Computed values

With HSE, we obtain for Li4K4Te3Se (space group Pm) a cell volume per atom of 27.8 Å³ per atom.

Calculations on AlGaBP3 (space group P3m1) with PET-MAD-S 1.6 (machine-learned potential) yield an elastic tensor component C44 of 60.46 GPa, a Voigt-Reuss-Hill Poisson ratio ν_VRH of 0.226, a Vickers hardness predicted by an empirical model of 9.884 GPa, a polycrystalline longitudinal sound velocity of 7.621 km/s, a transverse elastic wave velocity in the polycrystal of 4.532 km/s and a Debye temperature from elastic constants of 576.5 K.

With GGA-PBEsol, we obtain for SnZrTe (space group P4/nmm) a Drude plasma energy ħω_p averaged over directions of 2.346 eV, an unscreened plasma energy in the basal plane of 2.804 eV, a free-carrier plasma energy in the c direction of 0.888 eV, a mean ρ_0 × λ over crystal directions of 45.74 10⁻¹⁶ Ω m², a basal-plane ρλ of 32.97 10⁻¹⁶ Ω m² and a bulk resistivity × MFP, c direction of 202.8 10⁻¹⁶ Ω m².

With r²SCAN, we obtain for TiNbGeSi3 (space group C2) a ⟨d_NN⟩ (Nb site, 10-fold coordination) of 2.725 Å.

With LDA, we obtain for VPtTe4 (space group P-3m1) a net magnetic moment μ of 0.25 μ_B/atom.

Calculations on ordered Ge0.25Si0.75 (space group P-4m2) (+4.5% shear, axes [100] and [001]) with LDA yield a computed E_g of 0.00 eV.

Calculations on La2Ca3 (space group R-3m) (pressure: 8 GPa) with GGA-PBEsol yield a softest optical mode frequency at q = 0 (negative if unstable) of 27.64 cm^-1.

Calculations on MgZn3SSe3 (space group P3m1) with optB88-vdW yield a computed minimum direct band gap of 1.378 eV.

Calculations on SnRu2Zr (space group Fm-3m) (under biaxial strain of +1% in the (001) plane, other dimensions fixed) with GGA-PBEsol yield a density of states within about 0.2 eV of the Fermi energy of 0.113 states/eV per atom, an energy relative to the unstrained structure of 4.949 meV per atom and an average of the two in-plane principal stresses (tension taken as positive) of 4.733 GPa.

With LDA, we obtain for PtRuMoTa (space group Pmmm) a density of states within about 0.2 eV of the Fermi energy of 0.716 states/eV per atom and an average Fermi velocity of 5.830 10⁵ m/s.

Calculations on ZnTi3C (space group Pm-3m) with SG4 yield a computed E_g of 0.00 eV.

With r²SCAN, we obtain for Ga2CaSe2Te2 (space group Cccm) a calculated density of 4.869 g/cm^3, an average nearest-neighbor distance of 2.603 Å, an a of 6.557 Å, a unit-cell parameter b of 10.91 Å, a c lattice constant of 11.30 Å and a ⟨d_NN⟩ (Ca site, 8-fold coordination) of 3.294 Å.